Computed values

Crystal & Symmetry & Case & Theory & Result \\
\hline
HfTaNb$_{2}$C$_{4}$ & P-6m2, no. 187 & 1 + 1 superlattice & GGA-PBE & density of electronic states g(E) within roughly 0.4 eV on either side of the Fermi level 0.321 states/eV per atom \\
Co2PdPtNi4 & P2/m & 1 + 1 superlattice & PW91 & magnetic moment per atom 0.84 μB per atom \\